Simulation summary

Formula  Symmetry  Functional  Result
trigonal Pt$_{2}$IrTe$_{6}$  P$\bar{3}$1m  r2SCAN+rVV10  Pt 5d orbital occupancy per atom 8.8; occupied Pt 5d band center relative to the Fermi level -4.09 eV; Ir 5d orbital occupancy per atom 8.1; occupied Ir 5d band center relative to the Fermi level -2.99 eV; Te 5s orbital occupancy per atom 1.9; occupied Te 5s band center relative to the Fermi level -11.82 eV
tetragonal ZrMnCoSi$_{2}$  I$\bar{4}$m2  DFT (r2SCAN)  Si 3p orbital occupancy per atom 3.1; occupied Si 3p band center relative to the Fermi level -4.07 eV
RuAgSn4  I4/mcm  DFT (r2SCAN)  Sn 5p orbital occupancy per atom 2.5; occupied Sn 5p band center relative to the Fermi level -3.49 eV
CoHf3S6  R-3  DFT (r2SCAN)  Co 3d orbital occupancy per atom 7.7; occupied Co 3d band center relative to the Fermi level -2.15 eV; Hf 5d orbital occupancy per atom 2.8; S 3p orbital occupancy per atom 4.6; occupied S 3p band center relative to the Fermi level -4.48 eV
Ni6PtCu5  Immm  DFT (r2SCAN)  Ni 3d orbital occupancy per atom 8.9; occupied Ni 3d band center relative to the Fermi level -1.67 eV; Pt 5d orbital occupancy per atom 9.1; occupied Pt 5d band center relative to the Fermi level -4.02 eV; Cu 3d orbital occupancy per atom 9.7; occupied Cu 3d band center relative to the Fermi level -2.98 eV
SnWO4  Pnna  DFT (r2SCAN)  O 2p orbital occupancy per atom 4.9; VBM-referenced center of mass of the occupied O 2p partial DOS -4.03 eV
triclinic NaZn$_{2}$(SO$_{3}$)$_{2}$(OH)·H$_{2}$O  P$\bar{1}$  r2SCAN+rVV10  Zn 3d orbital occupancy per atom 10; VBM-referenced center of mass of the occupied Zn 3d partial DOS -4.42 eV; H 1s orbital occupancy per atom 0.3; VBM-referenced center of mass of the occupied H 1s partial DOS -7.52 eV; S 3p orbital occupancy per atom 2.1; VBM-referenced center of mass of the occupied S 3p partial DOS -5.31 eV
monoclinic Cd$_{2}$Sb$_{3}$I  C2/c  r2SCAN+rVV10  I 5p orbital occupancy per atom 5.6; VBM-referenced center of mass of the occupied I 5p partial DOS -2.33 eV
C4H22Cl3O10Pr  P-1  r2SCAN+rVV10  O 2p orbital occupancy per atom 4.9; VBM-referenced center of mass of the occupied O 2p partial DOS -3.87 eV; Cl 3p orbital occupancy per atom 5.6; VBM-referenced center of mass of the occupied Cl 3p partial DOS -0.80 eV
monoclinic K$_{3}$Tb(PO$_{4}$)$_{2}$  P2$_{1}$/m  DFT (r2SCAN)  O 2p orbital occupancy per atom 5.1; VBM-referenced center of mass of the occupied O 2p partial DOS -2.41 eV
Co3Ni4Pt4  Immm  DFT (r2SCAN)  Co 3d orbital occupancy per atom 7.6; occupied Co 3d band center relative to the Fermi level -2.77 eV; Ni 3d orbital occupancy per atom 8.8; occupied Ni 3d band center relative to the Fermi level -2.13 eV; Pt 5d orbital occupancy per atom 9.0; occupied Pt 5d band center relative to the Fermi level -3.94 eV
triclinic TlAgUSe$_{4}$  P$\bar{1}$  r2SCAN+rVV10  Tl 6s orbital occupancy per atom 1.9; occupied Tl 6s band center relative to the Fermi level -4.69 eV; Tl 6p orbital occupancy per atom 1.0; Ag 4d orbital occupancy per atom 9.7; occupied Ag 4d band center relative to the Fermi level -4.31 eV; U 6d orbital occupancy per atom 2.5
CaMgAu2Al2  P-3m1  DFT (r2SCAN)  Au 5d orbital occupancy per atom 9.7; occupied Au 5d band center relative to the Fermi level -5.50 eV; Al 3p orbital occupancy per atom 2.9; occupied Al 3p band center relative to the Fermi level -2.99 eV
tetragonal LaSbTe  P4/nmm  r2SCAN+rVV10  La 5d orbital occupancy per atom 2.1; La 4f orbital occupancy per atom 0.2; occupied La 4f band center relative to the Fermi level -1.37 eV; Sb 5s orbital occupancy per atom 1.7; occupied Sb 5s band center relative to the Fermi level -8.98 eV; Sb 5p orbital occupancy per atom 3.3
orthorhombic LaMn$_{2}$B$_{6}$  Immm  DFT (r2SCAN)  B 2p orbital occupancy per atom 2.5; occupied B 2p band center relative to the Fermi level -4.89 eV
triclinic Ag$_{5}$Au$_{4}$Sn  P$\bar{1}$  DFT (r2SCAN)  Ag 4d orbital occupancy per atom 9.9; occupied Ag 4d band center relative to the Fermi level -4.78 eV; Au 5d orbital occupancy per atom 9.8; occupied Au 5d band center relative to the Fermi level -4.47 eV; Sn 5s orbital occupancy per atom 1.7; occupied Sn 5s band center relative to the Fermi level -7.51 eV
triclinic K$_{2}$PuCl$_{4}$F$_{2}$  P$\bar{1}$  r2SCAN+U  K 3p orbital occupancy per atom 6.0; VBM-referenced center of mass of the occupied K 3p partial DOS -11.42 eV; Pu 6d orbital occupancy per atom 1.4; VBM-referenced center of mass of the occupied Pu 6d partial DOS -2.64 eV; Pu 5f orbital occupancy per atom 4.7; VBM-referenced center of mass of the occupied Pu 5f partial DOS -1.53 eV
rhombohedral Gd$_{2}$Pd$_{6}$Si  R$\bar{3}$m  DFT (r2SCAN)  Gd 5d orbital occupancy per atom 1.9; occupied Gd 5d band center relative to the Fermi level -3.24 eV; Gd 4f orbital occupancy per atom 7.1; occupied Gd 4f band center relative to the Fermi level -5.64 eV; Pd 4d orbital occupancy per atom 9.3; occupied Pd 4d band center relative to the Fermi level -3.53 eV
tetragonal BaLuCuFeO$_{5}$  P4mm  r2SCAN+U  Cu 3d orbital occupancy per atom 9.2; VBM-referenced center of mass of the occupied Cu 3d partial DOS -3.79 eV; Fe 3d orbital occupancy per atom 5.7; VBM-referenced center of mass of the occupied Fe 3d partial DOS -5.57 eV; O 2p orbital occupancy per atom 5.2; VBM-referenced center of mass of the occupied O 2p partial DOS -2.80 eV
tetragonal Pd$_{12}$Zn$_{3}$In  P4/mmm  DFT (r2SCAN)  Pd 4d orbital occupancy per atom 9.4; occupied Pd 4d band center relative to the Fermi level -2.60 eV; Zn 3d orbital occupancy per atom 10; occupied Zn 3d band center relative to the Fermi level -7.00 eV; In 5s orbital occupancy per atom 1.1; occupied In 5s band center relative to the Fermi level -6.14 eV
tetragonal Mg$_{3}$Pd$_{2}$Cu  P4/mmm  DFT (r2SCAN)  Pd 4d orbital occupancy per atom 9.7; occupied Pd 4d band center relative to the Fermi level -3.26 eV; Cu 3d orbital occupancy per atom 9.9; occupied Cu 3d band center relative to the Fermi level -3.08 eV
DyCo2In  Pmma  DFT (r2SCAN)  In 5p orbital occupancy per atom 2.4; occupied In 5p band center relative to the Fermi level -2.77 eV
monoclinic LaIr$_{2}$Sn$_{2}$  P2$_{1}$/m  DFT (r2SCAN)  La 5d orbital occupancy per atom 2.0; occupied La 5d band center relative to the Fermi level -2.69 eV; La 4f orbital occupancy per atom 0.2; occupied La 4f band center relative to the Fermi level -1.81 eV; Ir 5d orbital occupancy per atom 8.2; occupied Ir 5d band center relative to the Fermi level -2.65 eV
hexagonal Sc$_{6}$PdIn$_{2}$  P$\bar{6}$2m  DFT (r2SCAN)  In 5p orbital occupancy per atom 2.8; occupied In 5p band center relative to the Fermi level -1.91 eV
monoclinic CaMgBr$_{4}$  C2/m  r2SCAN+rVV10  Br 4p orbital occupancy per atom 5.7; VBM-referenced center of mass of the occupied Br 4p partial DOS -1.40 eV
orthorhombic Pr$_{5}$Si$_{3}$N$_{9}$  Cmce  DFT (r2SCAN)  Pr 5d orbital occupancy per atom 1.4; VBM-referenced center of mass of the occupied Pr 5d partial DOS -2.58 eV; Si 3p orbital occupancy per atom 1.1; VBM-referenced center of mass of the occupied Si 3p partial DOS -4.61 eV; N 2p orbital occupancy per atom 4.3; VBM-referenced center of mass of the occupied N 2p partial DOS -2.48 eV
Cs6Rb2Au2O  C2/m  DFT (r2SCAN)  O 2p orbital occupancy per atom 5.4; occupied O 2p band center relative to the Fermi level -2.06 eV
orthorhombic Ta$_{14}$NbAl  Cmmm  DFT (r2SCAN)  Ta 5d orbital occupancy per atom 4.0; occupied Ta 5d band center relative to the Fermi level -1.78 eV; Nb 4d orbital occupancy per atom 4.4; occupied Nb 4d band center relative to the Fermi level -1.70 eV; Al 3p orbital occupancy per atom 2.5; occupied Al 3p band center relative to the Fermi level -2.77 eV
CeAc4N5  I4  DFT (r2SCAN)  Ce 5d orbital occupancy per atom 1.5; occupied Ce 5d band center relative to the Fermi level -2.79 eV; Ce 4f orbital occupancy per atom 1.0; occupied Ce 4f band center relative to the Fermi level -0.70 eV; Ac 6d orbital occupancy per atom 1.3; occupied Ac 6d band center relative to the Fermi level -2.71 eV
tetragonal Sr$_{2}$AcAlO$_{5}$  I4/mcm  DFT (r2SCAN)  O 2p orbital occupancy per atom 5.1; VBM-referenced center of mass of the occupied O 2p partial DOS -1.92 eV
rhombohedral Sr$_{3}$Ca$_{3}$TiS$_{8}$  R$\bar{3}$m  r2SCAN+rVV10  Ti 3d orbital occupancy per atom 2.5; S 3p orbital occupancy per atom 5.3; VBM-referenced center of mass of the occupied S 3p partial DOS -1.54 eV
trigonal BaCaPt$_{2}$As$_{2}$  P$\bar{3}$m1  DFT (r2SCAN)  As 4p orbital occupancy per atom 4.1; occupied As 4p band center relative to the Fermi level -3.15 eV